{"formula": "reaction Ru(acac)2(CO)2* → Ru(acac)(CO)2* + acac* on Ru(0001) precovered with 7.5 H per nm²", "case": "1.59 nm² cell, acac: acetylacetonate", "xc": "r2SCAN+rVV10//rev-vdW-DF2", "remark": "the same calculation in rev-vdW-DF2 missed its lab check on clean surfaces' barriers; the saddle is mainly another motion than the bond's breaking; the clean surface's value is doubtful", "ETS(covered) − ETS(clean), both relative to the gas phase [eV]": 0.50}
{"formula": "amorphous InGaZnO4", "case": "O atom (of a hydroxyl; neighbours Ga at 2.11 Å (which has 5 O), Zn at 2.11 Å (6 O), In at 2.19 Å (5 O); H at 0.969 Å; 0.97 Å from the defect) at interstitial H (charge +1; as a hydroxyl; nearest metals Ga at 2.6 Å, In at 2.6 Å, Zn at 2.6 Å, Zn at 2.9 Å and Ga at 3.2 Å), 1 eV broadening, energy scale calibrated to ZnO's measured peak", "xc": "r2SCAN with half a core hole", "remark": "such values missed their lab check; a learned potential made the glass; includes a lasting rearrangement of the glass", "O K-edge XANES onset energy at σ = 0.25 Mb [eV]": 533.94, "centre of gravity of the oxygen K-edge X-ray absorption spectrum over 528–548 eV [eV]": 540.25, "position of the 1st of 2 absorption peaks at the O K edge [eV]": 536.8, "O K-edge absorption peak energy (2nd of 2 peaks) [eV]": 541.7}
{"formula": "clean Mo(110) surface", "case": "Mo atom (in Cl3MoO; bonded to O and 3 Cl, and to 3 Mo of the surface) of the adsorbed product of the step MoOCl4 → MoOCl3* + Cl*, coverage 0.89 per nm²", "xc": "r2SCAN+rVV10", "remark": "the product may have lower forms", "Mo–O bond length [Å]": 1.69, "smallest bond length d(Mo–Cl) [Å]": 2.54, "largest bonded Mo–Cl distance [Å]": 2.57, "shortest bond length Mo-Mo (to the surface) [Å]": 2.67, "longest bond length Mo-Mo (to the surface) [Å]": 2.86, "Δz above the uppermost heavy atom of the adsorbate-free surface [Å]": 2.3}
{"formula": "amorphous SiO2 with 4.1 OH/nm²", "case": "reaction O-H* + MoO2Cl2 → O-MoO2Cl* + HCl at a full inhibitor layer of 1,2,4-triazole (bound by triazole + OH* → C2H2N3* + H2O; 3.4 per nm²), less one molecule per cell,, 1.45 nm² cell", "xc": "r2SCAN+rVV10", "remark": "one patch of a glass that a learned potential made; the slab has a lower form", "H–Cl distance between the reacting atoms in the transition state [Å]": 1.53, "Mo–O distance between the reacting atoms in the transition state [Å]": 2.06, "O–H distance between the reacting atoms in the transition state [Å]": 1.22, "Mo–Cl distance between the reacting atoms in the transition state [Å]": 3.15}